PET-OMAD-S (machine-learned potential) predicts that tetragonal Hf3RuIn2 intermetallic [No. 123] has a bulk modulus of 112 GPa. GFN1-xTB (tight binding) gives trigonal ordered GaP0.5As0.25Sb0.25 [No. 156] a bulk modulus of 62 GPa. DFT (PBEsol) gives tetragonal ZrAu6Al intermetallic [No. 123] a bulk modulus of 158 GPa. DFT (PBEsol) predicts that hexagonal ScRhGa intermetallic [No. 187] has a bulk modulus of 133 GPa. SevenNet-l3i5 (machine-learned potential) gives Mg3Zn3HfO8 [C2/m] a bulk modulus of 133 GPa. DFT (PBEsol) gives cubic strontium zirconium aluminum oxide (Sr2ZrAlO6) [No. 225] a bulk modulus of 162 GPa. PET-OMat-S (machine-learned potential) predicts that trigonal In8N5P3 [No. 156] has a bulk modulus of 84 GPa. DFT (PBEsol) gives WC-type ZrSe [No. 187] a bulk modulus of 131 GPa.